Simulation summary

[GGA-PBEsol] GaPdMn2N (space group P4/mmm), on the lattice of FePdMn2N (remark: doubtful): average DOS within approximately ±0.2 eV of the Fermi level = 0.666 states/eV per atom